First-principles data

Task: estimate the GGA-PBEsol result for Cu2Zn2Ge in P-3m1, trigonal.
Answer: calculated band gap 0.00 eV

Q: What does r²SCAN give for Rb8Pd3PtGe4O16 in P-4, tetragonal?
A: The density is 4.29 g/cm³, the energy above competing phases is 82 meV/atom and the cohesive energy is 4.11 eV/atom.

Task: estimate the HSE06 result for TaGe2 in P6222.
Answer: energy of formation -0.28 eV/atom

Q: What does r²SCAN give for interstitial He in Pt2ZrIn in P63/mmc?
A: The binding energy of one added He atom is -1.72 eV, the volume that one added He atom takes up is 3.2 Å³ and the change of the cell's net moment with one He atom added is 0.00 μB.

Q: What does G0W0 with spin-orbit coupling give for Ti2W8Se13S16 in P-1, triclinic?
A: The calculated band gap is 0.96 eV.

Task: estimate the r²SCAN result for Ba2Sb7I in P213, cubic.
Answer: energy of formation -0.69 eV/atom

Q: What does r²SCAN give for Mg11Zn4TiS16 in Fmm2, orthorhombic?
A: The volume is 17.3 Å³/atom.

Task: estimate the r²SCAN result for the (021) surface plane of ZrPtGa2 in Cmcm, orthorhombic.
Answer: surface energy 1.53 J/m2

Task: estimate the r²SCAN result for Rb2BaW2O8 in R-3m.
Answer: density 5.59 g/cm³ and cohesive energy 5.85 eV/atom

Q: What does r²SCAN give for Co2TeO6 in P42/mnm, tetragonal?
A: The density is 6.60 g/cm³ and the cohesive energy is 4.39 eV/atom.

Task: estimate the r²SCAN result for Ba2ScPaO6 in Fm-3m, cubic.
Answer: calculated band gap 3.83 eV

Q: What does r2SCAN+rVV10 give for Mg3Si4O10F2 in Cc?
A: The calculated band gap is 6.25 eV.